Calculated properties

| Crystal | Space group | Case | Theory | Remark | Highest optical phonon frequency at Γ [1/cm] |
|---|---|---|---|---|---|
| Cs3At2IBr3Cl3 | Cm | lattice parameters set to Fr3At2IBr3Cl3 values | r²SCAN | without LO-TO splitting | 233 |